Simulation summary

1. C [Fd-3m], Cd on C's site: HSE06 shortest Cd–C bond length, q = +1 1.91 angstrom, Δr(Cd) from the lattice site, q = +1 0.00 angstrom, shortest Cd–C bond length, q = 0 1.89 angstrom, Δr(Cd) from the lattice site, q = 0 0.04 angstrom, shortest Cd–C bond length, q = -1 1.89 angstrom, Δr(Cd) from the lattice site, q = -1 0.03 angstrom